Relaxed structures from a DFT study of K on Al's site in Al2SbAs (P-4m2)

They can include metastable forms and reference structures, such as a clean host or a free molecule. Learned potentials proposed many of the starting structures, and made any amorphous part.

A periodic cell (Al47As24KSb24, charge -1, atomic moments summing to 0.5 μB), relaxed in r2SCAN+rVV10:
96
Lattice="0 8.3578 11.8363 8.3578 -12.5367 0 8.3578 12.5367 0" pbc="T T T"
Sb 8.356 -8.603 0.028
Sb 4.163 -4.169 0
Sb 8.338 -4.228 0.041
Sb 12.525 -4.164 0.002
Sb 4.204 0.025 -0.001
Sb 8.344 0 0.029
Sb 8.342 8.39 0.003
Al 8.354 -6.424 1.529
Al 4.179 -2.072 1.584
Al 8.35 -2.108 1.609
Al 12.527 -2.065 1.586
Al 4.271 2.114 1.611
Al 8.286 2.105 1.591
Al 12.383 2.115 1.614
Al 4.165 6.262 1.579
Al 8.352 6.276 1.593
Al 12.532 6.263 1.583
Al 8.366 10.479 1.631
K 16.256 1.635 2.232
As 6.267 -6.269 2.937
As 10.434 -6.289 2.938
As 10.303 2.095 2.941
As 6.257 6.279 2.95
As 6.255 -2.077 2.973
As 10.442 -2.08 2.968
As 2.331 2.12 2.982
As 6.295 2.102 2.986
As 10.44 6.278 2.954
As 6.25 10.484 2.974
As 10.461 10.499 2.976
As 13.712 2.111 3.591
Al 6.253 -4.187 4.306
Al 10.437 -4.199 4.298
Al 6.257 0.013 4.341
Al 10.415 0.022 4.324
Al 2.185 0.097 4.32
Al 2.161 4.147 4.298
Al 6.269 4.192 4.329
Al 10.44 4.172 4.312
Al 6.263 8.367 4.313
Al 10.441 8.381 4.306
Al 14.533 4.248 4.385
Al 14.458 -0.045 4.472
Sb 8.368 -8.362 5.858
Sb 8.345 -4.177 5.901
Sb 8.34 0.003 5.944
Sb 4.197 4.194 5.94
Sb 8.362 4.201 5.925
Sb 4.169 8.354 5.906
Sb 8.353 8.375 5.911
Sb 12.521 8.369 5.914
Sb 8.361 12.571 5.861
Sb 4.197 -0.004 5.977
Sb 12.463 4.265 5.997
Sb 12.405 -0.06 6.056
Al 8.347 -6.284 7.472
Al 8.347 -2.104 7.517
Al 4.182 2.108 7.528
Al 8.354 2.11 7.525
Al 12.508 2.124 7.521
Al 4.217 6.269 7.505
Al 8.348 6.289 7.518
Al 12.536 10.441 7.528
Al 8.355 10.485 7.48
Al 8.345 14.647 7.482
Al 12.448 6.322 7.568
Al 4.133 10.387 7.58
As 2.104 6.246 8.821
As 14.592 6.257 8.83
As 6.256 -2.076 8.875
As 10.416 -2.099 8.908
As 6.261 2.104 8.888
As 10.433 2.109 8.9
As 6.277 6.284 8.894
As 10.384 6.309 8.94
As 6.273 10.457 8.87
As 10.428 10.466 8.874
As 10.426 14.638 8.87
As 6.261 14.65 8.857
Al 2.082 4.191 10.229
Al 6.269 4.185 10.25
Al 14.606 4.196 10.228
Al 2.166 8.328 10.176
Al 6.289 8.37 10.238
Al 14.578 8.351 10.171
Al 6.254 12.562 10.217
Al 10.449 12.555 10.241
Al 6.329 0.016 10.261
Al 10.39 0.01 10.272
Al 10.412 4.189 10.264
Al 10.42 8.397 10.267
Sb 0.021 8.163 11.596
Sb 12.535 8.391 11.835
Sb 4.176 12.537 11.814
Sb 12.548 12.535 11.823
Sb 8.339 12.553 11.818

A periodic cell (Al23As12KSb12, charge -1, atomic moments summing to 0.5 μB), relaxed in r2SCAN+rVV10:
48
Lattice="-4.1789 -8.3578 -5.9181 4.1789 -8.3578 5.9181 -8.3578 4.1789 5.9181" pbc="T T T"
K -4.178 -6.22 -3.376
As -7.002 -6.3 -2.603
Al -2.056 -12.57 -1.672
Al -6.37 -8.409 -1.601
Al -6.416 -4.178 -1.596
Al -1.906 -8.382 -1.549
Al -1.927 -4.17 -1.512
Sb -4.151 -8.353 -0.129
Sb -4.176 -4.212 -0.12
Sb -8.415 -4.115 0.067
Al -4.18 -10.464 1.469
Al -4.152 -6.283 1.5
Al 0.039 -6.286 1.541
Al -4.053 -2.119 1.504
Al 0.019 -10.648 1.591
Al -8.291 -6.267 1.563
Al -8.159 -2.048 1.616
Al 0.135 -1.915 1.599
As -6.23 -10.484 2.874
As -2.12 -10.5 2.878
As -6.199 -6.281 2.912
As -2.069 -6.29 2.871
As -6.06 -2.096 2.916
As -2 -2.084 2.89
As 2.073 -10.524 2.965
As -10.341 -6.242 2.971
As -9.734 -2.083 3.363
Al -6.223 -8.399 4.238
Al -2.08 -8.391 4.224
Al -2.05 -4.192 4.229
Al -6.261 -12.557 4.267
Al 2.099 -8.406 4.286
Al -6.211 -4.184 4.271
Al -6.216 0.002 4.281
Sb -8.343 -12.362 5.843
Sb -8.317 -8.532 5.796
Sb -0.008 -8.386 5.842
Sb 0.02 -4.219 5.833
Sb -4.147 -8.385 5.856
Sb -4.128 -4.207 5.864
Sb -8.232 -4.318 5.986
Sb -4.194 -0.067 5.984
Sb -8.233 0.11 5.999
Al -0.18 -6.297 7.431
Al -4.267 -6.3 7.455
Al -4.194 -2.16 7.515
As -2.228 -6.286 8.816
As -6.276 -2.151 8.851

A periodic cell (Al47As24KSb24, charge -1, atomic moments summing to 0.5 μB), relaxed in r2SCAN+rVV10:
96
Lattice="0 8.3578 11.8363 8.3578 -12.5367 0 8.3578 12.5367 0" pbc="T T T"
Sb 8.357 -12.335 0.022
Sb 4.179 -4.167 0.006
Sb 8.369 -4.247 0.048
Sb 12.547 -4.167 0.014
Sb 8.357 0.005 0.045
Sb 8.363 8.453 0.024
Al 8.368 -6.415 1.587
Al 4.197 -2.069 1.599
Al 8.371 -2.116 1.625
Al 12.545 -2.068 1.6
Al 4.334 2.093 1.585
Al 8.357 2.119 1.612
Al 12.39 2.095 1.58
Al 4.188 6.262 1.59
Al 8.365 6.311 1.591
Al 12.536 6.261 1.581
Al 8.377 10.598 1.604
K 8.342 -10.376 2.604
As 6.262 -6.294 2.956
As 10.461 -6.291 2.965
As 6.274 -2.086 2.984
As 10.462 -2.089 2.983
As 6.353 2.102 2.97
As 10.363 2.098 2.962
As 6.277 6.272 2.963
As 10.449 6.269 2.96
As 6.271 10.474 2.972
As 10.468 10.478 2.979
As 2.762 2.107 3.334
As 13.924 2.095 3.364
Al 6.27 -4.197 4.321
Al 10.459 -4.194 4.327
Al 6.279 0.02 4.337
Al 10.459 0.019 4.331
Al 6.269 4.178 4.331
Al 10.446 4.173 4.327
Al 6.276 8.368 4.316
Al 10.454 8.365 4.319
Al 2.229 0.004 4.393
Al 14.504 -0.013 4.39
Al 2.23 4.205 4.404
Al 14.482 4.206 4.394
Sb 8.351 -8.363 5.853
Sb 8.361 -4.18 5.917
Sb 8.37 -0.001 5.932
Sb 8.355 4.183 5.928
Sb 4.195 8.353 5.926
Sb 8.362 8.364 5.92
Sb 12.534 8.354 5.925
Sb 8.363 12.573 5.861
Sb 12.479 -0.057 6.027
Sb 4.251 -0.047 6.027
Sb 4.257 4.249 6.037
Sb 12.457 4.252 6.03
Al 8.358 -6.287 7.492
Al 8.364 -2.097 7.527
Al 4.203 2.1 7.531
Al 8.367 2.091 7.527
Al 12.537 2.099 7.524
Al 8.363 6.272 7.524
Al 8.361 10.48 7.481
Al 8.364 14.646 7.482
Al 4.236 6.32 7.6
Al 12.492 6.318 7.598
Al 4.157 10.401 7.572
Al 12.57 10.403 7.569
As 6.286 -2.125 8.902
As 10.44 -2.126 8.905
As 6.283 2.095 8.905
As 10.455 2.094 8.895
As 2.088 6.275 8.876
As 6.32 6.295 8.942
As 10.402 6.288 8.942
As 14.631 6.269 8.883
As 6.287 10.457 8.882
As 10.435 10.453 8.876
As 6.286 14.648 8.866
As 10.446 14.65 8.865
Al 6.286 -0.02 10.238
Al 10.443 -0.017 10.236
Al 2.087 4.196 10.242
Al 14.639 4.19 10.249
Al 6.273 12.564 10.228
Al 10.448 12.561 10.22
Al 6.29 4.177 10.273
Al 10.445 4.17 10.269
Al 2.05 8.345 10.273
Al 14.668 8.341 10.271
Al 6.29 8.381 10.272
Al 10.424 8.375 10.268
Sb 8.366 -0.177 11.8
Sb 4.179 8.365 11.829
Sb 12.537 8.367 11.826
Sb 4.189 12.536 11.826
Sb 12.531 12.536 11.816
Sb 8.361 12.567 11.825

A periodic cell (Al23As12KSb12, charge -1, atomic moments summing to 0.5 μB), relaxed in r2SCAN+rVV10:
48
Lattice="-4.1789 -8.3578 -5.9181 4.1789 -8.3578 5.9181 -8.3578 4.1789 5.9181" pbc="T T T"
K -4.58 -6.979 -3.975
As -7.01 -6.203 -2.508
Al -2.008 -12.484 -1.636
Al -1.975 -8.223 -1.626
Al -2.042 -4.172 -1.626
Al -6.32 -4.092 -1.589
Al -6.392 -8.325 -1.499
Sb -4.139 -12.505 -0.07
Sb -4.151 -8.29 -0.09
Sb -4.157 -4.146 -0.06
Sb -8.417 -8.374 0.116
Sb -8.349 -4.047 0.073
Al -0.049 -10.648 1.453
Al -4.175 -10.4 1.5
Al -4.168 -6.23 1.54
Al -4.117 -2.069 1.549
Al 0.015 -6.317 1.553
Al -8.323 -6.197 1.579
Al 0.077 -2.12 1.603
Al -8.268 -1.982 1.661
As 1.997 -10.507 2.846
As -6.236 -10.42 2.887
As -2.099 -10.428 2.879
As 2.064 -6.259 2.946
As -6.228 -6.241 2.936
As -2.074 -6.23 2.908
As -2.046 -2.004 2.933
As -10.399 -6.176 2.961
As -10.257 -2.003 2.974
As -6.154 -2.047 2.951
Al -6.076 -12.542 4.168
Al 2.024 -8.409 4.161
Al -2.061 -8.335 4.247
Al -6.288 -8.343 4.297
Al -6.231 -4.147 4.288
Al -2.05 -4.131 4.268
Al -6.218 0.05 4.289
Sb -4.148 -8.348 5.846
Sb -8.341 -8.622 5.87
Sb 0.036 -8.35 5.861
Sb -8.301 -4.26 5.922
Sb -4.144 -4.154 5.878
Sb -8.321 -0.016 5.904
Al -4.269 -6.27 7.438
Al -0.098 -6.247 7.427
Al -4.206 -2.128 7.545
As -2.17 -6.285 8.747
Sb -4.105 -4.645 11.361

A periodic cell (Al47As24KSb24, charge -1, atomic moments summing to 0.5 μB), relaxed in r2SCAN+rVV10:
96
Lattice="0 8.3578 11.8363 8.3578 -12.5367 0 8.3578 12.5367 0" pbc="T T T"
Sb 8.336 -4.235 0.028
Sb 4.201 0.026 0
Sb 8.346 -0.013 0.016
Sb 8.351 -8.617 0.053
Al 8.349 -6.428 1.512
Al 4.177 -2.08 1.573
Al 8.348 -2.12 1.593
Al 12.527 -2.073 1.576
Al 4.246 2.115 1.617
Al 8.293 2.084 1.583
Al 12.391 2.121 1.609
Al 8.35 6.232 1.586
Al 4.164 6.256 1.572
Al 12.531 6.257 1.575
Al 8.365 10.387 1.629
K 16.318 1.39 2.018
As 6.266 -6.269 2.927
As 10.429 -6.29 2.925
As 10.315 2.082 2.935
As 6.257 6.276 2.942
As 10.438 6.27 2.945
As 6.254 -2.084 2.96
As 10.44 -2.09 2.954
As 2.291 2.122 2.978
As 6.292 2.092 2.971
As 6.25 10.492 2.966
As 10.459 10.493 2.967
As 13.884 2.124 3.456
Al 6.252 -4.192 4.297
Al 10.436 -4.207 4.288
Al 6.257 0.006 4.329
Al 10.413 0.007 4.312
Al 2.178 0.097 4.317
Al 2.146 4.15 4.289
Al 6.273 4.183 4.313
Al 10.439 4.163 4.299
Al 6.261 8.37 4.303
Al 10.438 8.374 4.297
Al 14.553 4.245 4.369
Al 14.472 -0.011 4.454
Sb 8.367 -8.364 5.861
Sb 8.346 -4.182 5.893
Sb 8.338 0 5.933
Sb 4.197 4.174 5.912
Sb 8.362 4.194 5.914
Sb 4.168 8.349 5.897
Sb 8.35 8.371 5.902
Sb 12.519 8.36 5.904
Sb 8.361 12.568 5.858
Sb 12.415 -0.057 6.027
Sb 4.197 -0.016 5.964
Sb 12.469 4.239 5.966
Al 8.348 -6.288 7.467
Al 8.347 -2.108 7.507
Al 4.185 2.098 7.514
Al 8.353 2.105 7.515
Al 12.507 2.114 7.511
Al 4.232 6.249 7.474
Al 8.347 6.283 7.507
Al 12.434 6.294 7.531
Al 12.538 10.431 7.52
Al 8.352 10.48 7.472
Al 8.345 14.641 7.477
Al 4.133 10.392 7.561
As 2.127 6.234 8.789
As 14.57 6.238 8.799
As 6.258 14.636 8.849
As 6.26 -2.077 8.87
As 10.415 -2.091 8.898
As 6.261 2.097 8.878
As 10.433 2.104 8.89
As 6.276 6.28 8.884
As 10.387 6.302 8.923
As 6.268 10.449 8.859
As 10.428 10.459 8.863
As 10.43 14.631 8.857
Al 2.201 8.324 10.137
Al 14.55 8.337 10.137
Al 2.09 4.184 10.21
Al 6.269 4.179 10.236
Al 14.597 4.184 10.212
Al 6.283 8.365 10.231
Al 6.246 12.55 10.213
Al 10.45 12.549 10.227
Al 6.344 0.018 10.267
Al 10.368 0.015 10.279
Al 10.41 4.186 10.251
Al 10.424 8.389 10.254
Sb 8.387 20.435 11.448
Sb 4.164 4.182 11.826
Sb 12.522 4.188 11.829
Sb 12.534 8.389 11.833
Sb 4.166 12.531 11.809
Sb 8.34 12.522 11.803
Sb 12.547 12.533 11.809
Sb 8.343 16.681 11.815

A periodic cell (Al47As24KSb24, charge +1, atomic moments summing to 0.5 μB), relaxed in r2SCAN+rVV10:
96
Lattice="0 8.3578 11.8363 8.3578 -12.5367 0 8.3578 12.5367 0" pbc="T T T"
Sb 8.361 -8.449 0.011
Sb 8.32 -4.176 0.008
Sb 4.187 0.021 0.001
Sb 12.552 0.03 0.021
Al 8.352 -6.331 1.54
Al 4.177 -2.078 1.567
Al 8.33 -2.064 1.582
Al 12.493 -2.078 1.58
K 16.068 1.395 1.595
Al 4.155 2.104 1.626
Al 8.256 2.148 1.551
Al 12.323 2.131 1.622
Al 4.143 6.27 1.562
Al 8.334 6.343 1.614
Al 12.518 6.284 1.567
Al 8.365 10.403 1.869
As 10.423 -6.283 2.932
As 6.253 -6.224 2.918
As 10.414 -2.086 2.949
As 2.088 2.076 2.863
As 6.246 2.102 2.942
As 6.24 6.316 2.934
As 10.425 6.308 2.936
As 6.247 -2.063 2.951
As 10.261 2.088 2.95
As 6.192 10.481 3.016
As 10.503 10.471 3.032
As 13.931 2.152 3.46
Al 2.102 4.103 4.219
Al 6.247 -4.155 4.297
Al 10.421 -4.2 4.288
Al 6.243 0.021 4.317
Al 10.367 -0.006 4.316
Al 2.143 0.116 4.31
Al 6.266 4.189 4.282
Al 10.369 4.186 4.278
Al 10.446 8.364 4.349
Al 14.581 4.327 4.38
Al 6.24 8.364 4.353
Al 14.508 -0.027 4.499
Sb 4.165 4.164 5.847
Sb 8.334 -4.173 5.888
Sb 8.308 -0.002 5.944
Sb 0.02 4.164 5.855
Sb 8.326 4.201 5.919
Sb 12.435 4.201 5.896
Sb 4.139 8.369 5.904
Sb 8.345 8.374 5.923
Sb 12.533 8.375 5.918
Sb 8.374 12.562 5.894
Sb 4.183 -0.018 5.95
Sb 12.382 -0.039 6.015
Al 8.348 -6.291 7.433
Al 4.237 6.24 7.417
Al 8.338 -2.115 7.514
Al 4.181 2.103 7.481
Al 8.333 2.103 7.515
Al 12.479 2.116 7.509
Al 8.34 6.285 7.519
Al 12.428 6.281 7.477
Al 12.547 10.436 7.542
Al 8.351 10.476 7.498
Al 8.331 14.647 7.486
Al 4.126 10.396 7.574
As 2.141 6.213 8.723
As 14.545 6.201 8.733
As 6.233 14.627 8.833
As 10.433 14.625 8.835
As 6.279 -2.121 8.914
As 10.389 -2.121 8.919
As 6.238 2.091 8.868
As 10.415 2.105 8.881
As 6.257 6.268 8.865
As 10.407 6.293 8.904
As 6.26 10.454 8.865
As 10.435 10.464 8.875
Al 2.137 4.185 10.147
Al 14.555 8.246 10.14
Al 2.207 8.252 10.129
Al 6.254 4.175 10.222
Al 10.4 4.186 10.243
Al 14.529 4.18 10.159
Al 6.256 8.357 10.212
Al 10.445 8.391 10.246
Al 6.224 12.552 10.211
Al 10.457 12.561 10.224
Al 6.315 0.011 10.258
Al 10.403 0.01 10.262
Sb 8.402 20.018 11.426
Sb 8.336 16.87 11.692
Sb 4.156 4.195 11.815
Sb 12.505 4.196 11.824
Sb 8.339 8.395 11.815
Sb 4.162 12.53 11.826
Sb 12.539 12.543 11.832
Sb 8.332 12.643 11.787

A periodic cell (Al23As12KSb12, charge +1, atomic moments summing to 0.5 μB), relaxed in r2SCAN+rVV10:
48
Lattice="-4.1789 -8.3578 -5.9181 4.1789 -8.3578 5.9181 -8.3578 4.1789 5.9181" pbc="T T T"
K -3.486 -6.622 -4.626
As -6.244 -6.251 -3.049
As -2.063 -10.398 -2.908
Al -6.371 -4.239 -1.662
Al -2.174 -12.513 -1.598
Al -6.372 -8.216 -1.613
Al -2.198 -4.093 -1.618
Al -2.133 -8.378 -1.479
Sb -4.281 -8.341 0.009
Sb 0.011 -8.28 0.027
Sb -4.268 -4.176 -0.049
Sb -8.415 -4.14 0.032
Sb -8.408 -8.33 0.051
Al -4.118 -2.092 1.533
Al -4.261 -10.437 1.6
Al -0.134 -10.434 1.619
Al -8.357 -6.233 1.602
Al -4.175 -6.233 1.556
Al -0.029 -6.155 1.628
Al -8.177 -2.065 1.64
Al -0.042 -1.977 1.925
As -6.246 -6.24 2.926
As -6.347 -10.471 2.999
As -2.187 -10.436 2.977
As -2.12 -6.218 2.956
As 2.063 -6.24 2.97
As -6.119 -2.092 2.973
As -2.169 -2.054 3.063
As -9.83 -2.066 3.446
Al -6.226 -12.65 4.229
Al 1.948 -8.435 4.182
Al -6.297 -8.321 4.284
Al -2.123 -8.34 4.306
Al -6.264 -4.181 4.309
Al -6.225 0.025 4.266
Al -2.139 -4.17 4.371
Sb -8.432 3.379 5.551
Sb -8.419 -8.105 5.757
Sb -8.391 0.258 5.808
Sb -4.218 -8.376 5.91
Sb -0.015 -8.353 5.881
Sb -0.045 -4.17 5.935
Sb -4.224 -4.173 5.952
Al -4.206 -6.288 7.476
Al 0.068 -6.282 7.492
Al -4.221 -2.078 7.521
As -6.361 -6.315 8.738
As -2.055 -6.323 8.747

A periodic cell (Al47As24KSb24, charge +1, atomic moments summing to 0.5 μB), relaxed in r2SCAN+rVV10:
96
Lattice="0 8.3578 11.8363 8.3578 -12.5367 0 8.3578 12.5367 0" pbc="T T T"
Sb 4.174 -4.147 0.001
Sb 8.359 -4.13 0.001
Sb 4.151 0.048 0.032
Sb 12.507 0.034 0.011
Sb 4.158 4.188 0.01
Sb 12.506 4.18 0.008
K 0.684 1.648 1.272
Al 8.335 -6.217 1.63
Al 4.199 -2.063 1.59
Al 12.521 -2.065 1.579
Al 8.362 -2.031 1.597
Al 12.583 2.111 1.643
Al 8.453 2.162 1.567
Al 4.176 6.291 1.58
Al 12.541 6.286 1.571
Al 8.354 6.352 1.616
Al 4.366 2.135 1.653
Al 8.329 10.438 1.869
As 14.681 2.09 2.838
As 10.449 -6.211 2.947
As 10.473 2.112 2.944
As 6.265 6.324 2.95
As 10.442 6.319 2.94
As 6.248 -6.258 2.966
As 6.273 -2.068 2.959
As 10.444 -2.053 2.957
As 6.435 2.111 2.963
As 6.191 10.478 3.041
As 10.494 10.481 3.018
As 2.667 2.145 3.378
Al 14.609 4.105 4.225
Al 6.255 -4.169 4.315
Al 10.441 -4.138 4.317
Al 6.309 0.016 4.325
Al 10.453 0.032 4.321
Al 14.582 0.128 4.3
Al 6.315 4.205 4.293
Al 10.435 4.195 4.288
Al 2.155 0.003 4.446
Al 2.11 4.294 4.366
Al 6.243 8.377 4.364
Al 10.44 8.37 4.351
Sb 12.535 4.17 5.843
Sb 8.346 -4.158 5.905
Sb 8.379 0.008 5.94
Sb 12.521 0.003 5.936
Sb 4.239 4.232 5.906
Sb 8.372 4.211 5.919
Sb 16.681 4.173 5.863
Sb 4.155 8.397 5.933
Sb 8.345 8.384 5.933
Sb 12.531 8.385 5.921
Sb 8.329 12.564 5.9
Sb 4.267 -0.018 5.987
Al 8.347 -6.282 7.444
Al 12.468 6.242 7.42
Al 8.359 -2.094 7.52
Al 4.184 2.131 7.488
Al 8.357 2.113 7.509
Al 12.525 2.12 7.476
Al 4.273 6.301 7.489
Al 8.362 6.293 7.521
Al 4.164 10.465 7.546
Al 8.351 10.484 7.508
Al 8.358 14.65 7.491
Al 12.561 10.429 7.563
As 14.55 6.217 8.734
As 2.143 6.217 8.751
As 6.256 14.643 8.845
As 10.448 14.645 8.845
As 6.297 -2.113 8.915
As 10.417 -2.108 8.921
As 6.254 2.127 8.86
As 10.457 2.123 8.855
As 6.298 6.308 8.914
As 10.444 6.283 8.865
As 6.264 10.475 8.886
As 10.438 10.469 8.876
Al 14.487 8.261 10.137
Al 6.205 0.026 10.213
Al 10.43 0.037 10.229
Al 2.14 4.194 10.18
Al 6.266 4.198 10.244
Al 10.441 4.196 10.23
Al 14.557 4.197 10.168
Al 2.148 8.253 10.154
Al 10.442 8.37 10.222
Al 6.233 12.573 10.228
Al 10.451 12.569 10.22
Al 6.251 8.401 10.256
Sb 8.293 20.052 11.439
Sb 8.301 0.217 11.716
Sb 8.345 16.871 11.727
Sb 12.528 4.202 11.832
Sb 8.358 8.416 11.821
Sb 8.346 12.647 11.801

A periodic cell (Al23As12KSb12, charge +1, atomic moments summing to 0.5 μB), relaxed in r2SCAN+rVV10:
48
Lattice="-4.1789 -8.3578 -5.9181 4.1789 -8.3578 5.9181 -8.3578 4.1789 5.9181" pbc="T T T"
As -6.186 -6.282 -3.022
Al -2.16 -4.29 -1.746
Al -2.131 -12.511 -1.572
Al -6.287 -8.24 -1.572
Al -2.096 -8.228 -1.577
Al -6.261 -4.267 -1.644
Sb -4.153 -4.189 -0.054
Sb -8.365 -8.364 0.04
Sb -4.185 -8.366 0.032
Sb -8.317 -4.176 0.008
Sb -4.165 -12.55 0.059
K 0.053 -14.831 0.52
Al -4.198 -10.447 1.636
Al -8.337 -6.259 1.584
Al -4.117 -6.239 1.555
Al -4.131 -2.13 1.556
Al -0.077 -10.233 1.665
Al 0.051 -6.114 1.725
Al -8.321 -2.117 1.655
Al -0.02 -1.997 2.015
As -10.43 -2.13 2.846
As -6.21 -6.239 2.908
As -6.192 -2.136 2.929
As -6.311 -10.531 3.036
As -2.121 -10.447 3.002
As -2.066 -6.226 2.992
As -10.373 -6.218 3.051
As -2.169 -2.082 3.104
Al -6.123 -12.757 4.237
Al 2.042 -8.562 4.229
Al -6.143 -8.339 4.243
Al -6.179 -0.049 4.247
Al -2.041 -8.351 4.331
Al -6.235 -4.182 4.316
Al -2.091 -4.19 4.412
Sb -8.301 -7.692 5.587
Sb -8.315 3.12 5.557
Sb -8.37 0.171 5.752
Sb -4.131 -8.412 5.916
Sb 0.067 -8.385 5.909
Sb -8.337 -3.951 5.923
Sb -4.194 -4.19 5.961
Al -4.172 -6.316 7.46
Al 0.127 -6.317 7.525
Al -4.162 -2.099 7.527
As -6.31 -6.379 8.737
As -2.016 -6.393 8.725
As -6.182 -2.117 8.98

A periodic cell (Al47As24KSb24, charge +1, atomic moments summing to 0.5 μB), relaxed in r2SCAN+rVV10:
96
Lattice="0 8.3578 11.8363 8.3578 -12.5367 0 8.3578 12.5367 0" pbc="T T T"
Sb 8.346 -4.081 0.001
Sb 4.175 0.034 0.028
Sb 12.523 0.032 0.025
Sb 4.175 4.174 0.029
Sb 12.514 4.174 0.031
K 8.341 -10.684 0.643
Al 4.19 -2.069 1.591
Al 12.512 -2.067 1.591
Al 8.349 -1.99 1.615
Al 8.353 2.187 1.573
Al 4.16 6.294 1.578
Al 12.537 6.293 1.58
Al 8.344 -6.106 1.735
Al 4.18 2.105 1.679
Al 12.53 2.102 1.68
Al 8.346 6.397 1.666
Al 8.347 10.499 2.013
As 2.097 2.081 2.904
As 6.308 2.107 2.944
As 10.395 2.1 2.94
As 14.603 2.076 2.914
As 6.229 -6.253 2.997
As 10.464 -6.249 2.988
As 6.261 -2.065 2.974
As 10.433 -2.066 2.969
As 6.245 6.332 2.965
As 10.447 6.333 2.962
As 6.168 10.464 3.081
As 10.527 10.474 3.074
Al 6.245 -4.156 4.337
Al 10.44 -4.158 4.331
Al 6.276 0.028 4.333
Al 10.427 0.023 4.331
Al 2.088 4.112 4.25
Al 14.61 4.111 4.259
Al 6.287 4.189 4.288
Al 10.408 4.186 4.28
Al 2.13 0.117 4.352
Al 14.573 0.109 4.358
Al 6.234 8.368 4.4
Al 10.451 8.374 4.392
Sb 8.35 -8.385 5.848
Sb 4.177 4.193 5.835
Sb 12.513 4.199 5.828
Sb 8.343 -4.161 5.917
Sb 8.352 0.005 5.949
Sb 8.351 4.202 5.909
Sb 8.352 12.556 5.901
Sb 4.208 -0.009 5.962
Sb 12.488 -0.015 5.963
Sb 4.143 8.392 5.961
Sb 8.345 8.382 5.957
Sb 12.537 8.4 5.963
Al 8.35 -6.307 7.423
Al 12.536 2.14 7.443
Al 4.253 6.245 7.434
Al 12.448 6.243 7.432
Al 8.354 -2.095 7.533
Al 4.17 2.134 7.457
Al 8.351 2.116 7.506
Al 8.351 6.276 7.521
Al 8.352 10.491 7.518
Al 8.353 14.64 7.485
Al 4.144 10.454 7.589
Al 12.561 10.457 7.59
As 2.147 6.196 8.719
As 14.546 6.178 8.714
As 6.23 2.137 8.837
As 10.475 2.149 8.82
As 6.247 14.616 8.83
As 10.451 14.622 8.835
As 6.272 6.287 8.881
As 10.428 6.288 8.879
As 6.264 10.474 8.9
As 10.436 10.473 8.897
As 6.323 -2.142 8.974
As 10.38 -2.134 8.977
Al 2.157 4.171 10.144
Al 14.537 4.162 10.142
Al 6.189 0.048 10.205
Al 10.508 0.066 10.194
Al 6.252 4.201 10.235
Al 10.439 4.202 10.233
Al 2.183 8.18 10.172
Al 14.513 8.169 10.162
Al 6.249 8.376 10.236
Al 10.448 8.376 10.238
Al 6.242 12.569 10.241
Al 10.452 12.57 10.241
Sb 8.349 19.842 11.474
Sb 8.35 0.63 11.554
Sb 8.347 16.893 11.67
Sb 4.165 4.203 11.834
Sb 12.527 4.205 11.833
Sb 8.347 8.441 11.82
Sb 8.344 12.703 11.827

A periodic cell (Al23As12KSb12, charge +2), relaxed in HSE06 with forces of up to 0.12 eV/Å left:
48
Lattice="-4.1789 -8.3578 -5.9181 4.1789 -8.3578 5.9181 -8.3578 4.1789 5.9181" pbc="T T T"
As -7.036 -6.636 -2.17
Al -2.064 -8.279 -1.756
Al -2.128 -12.435 -1.668
Al -1.998 -4.259 -1.656
Al -6.018 -8.774 -1.613
Al -6.384 -4.283 -1.253
Sb -8.352 -8.068 -0.264
Sb -4.016 -8.468 0.02
Sb -4.066 -4.237 -0.041
Sb 0.02 -16.539 0.105
Sb -4.076 -12.682 0.126
Sb -8.54 -4.028 0.102
Al 0.027 -2.075 1.436
Al -4.052 -6.318 1.514
Al -4.133 -10.527 1.63
Al 0.093 -6.395 1.622
Al -8.381 -6.151 1.604
Al -4.12 -2.158 1.564
Al -8.399 -1.972 1.686
K -0.819 -13.933 1.819
Al -0.004 -10.442 1.943
As -6.165 -6.21 2.778
As -1.997 -6.457 2.947
As -10.504 -6.223 2.869
As -1.995 -2.359 2.876
As -6.222 -2.071 2.87
As -10.486 -2.045 2.86
As -6.243 -10.382 2.955
As -2.144 -10.626 3.12
As 2.133 -10.409 3.054
Al -6.112 -8.218 4.189
Al -6.17 -4.163 4.171
Al -6.36 0.004 4.196
Al -6.389 -12.493 4.335
Al -1.937 -4.381 4.323
Al -2.054 -8.464 4.41
Al 2.225 -8.308 4.37
Sb -8.275 -7.506 5.563
Sb -8.301 -4.447 5.736
Sb -4.112 -4.101 5.797
Sb 0.081 -8.401 5.934
Sb -4.171 -8.295 5.936
Sb -8.325 -0.13 5.919
Al -4.299 -6.153 7.441
Al -4.053 -2.064 7.444
Al -0.24 -6.439 7.645
As -6.141 -2.031 8.838
As -2.319 -6.213 8.876

A periodic cell (Al23As12KSb12, charge +1, net moment 1 μB), relaxed in HSE06 with forces of up to 0.12 eV/Å left:
48
Lattice="-4.1789 -8.3578 -5.9181 4.1789 -8.3578 5.9181 -8.3578 4.1789 5.9181" pbc="T T T"
As -6.247 -6.263 -2.963
As -2.028 -10.377 -2.854
Al -2.169 -4.268 -1.706
Al -2.155 -12.494 -1.566
Al -6.305 -4.247 -1.601
Al -6.324 -8.231 -1.54
Al -2.103 -8.219 -1.547
Sb -4.21 -8.349 0.04
Sb 0.012 -8.135 0.025
Sb -4.18 -4.177 -0.033
Sb -4.181 -12.547 0.08
Sb -8.392 -8.363 0.072
Sb -8.351 -4.138 0.052
K -0.012 -14.835 0.645
Al -4.212 -10.435 1.642
Al -8.352 -6.244 1.596
Al -4.147 -6.23 1.573
Al -4.148 -2.112 1.574
Al -0.095 -10.225 1.685
Al 0.03 -6.114 1.741
Al -8.341 -2.087 1.695
Al -0.033 -1.998 2.025
As -6.236 -6.232 2.933
As -10.439 -2.109 2.896
As -6.321 -10.517 3.042
As -2.142 -10.444 3.02
As -2.089 -6.213 3.004
As -6.203 -2.11 2.952
As 2.15 -6.286 3.078
As -2.184 -2.064 3.119
Al 2.011 -8.548 4.247
Al -6.135 -12.73 4.255
Al -6.157 -8.333 4.26
Al -2.058 -8.341 4.34
Al -6.252 -4.164 4.331
Al -6.196 -0.019 4.266
Al -2.099 -4.176 4.422
Sb -8.317 -7.671 5.589
Sb -8.333 3.117 5.555
Sb -8.381 0.206 5.771
Sb -4.144 -8.403 5.933
Sb 0.04 -8.36 5.936
Sb -4.206 -4.175 5.969
Al -4.209 -6.301 7.471
Al -4.184 -2.095 7.549
Al 0.083 -6.3 7.565
As -2.066 -6.365 8.745
As -6.334 -6.368 8.764
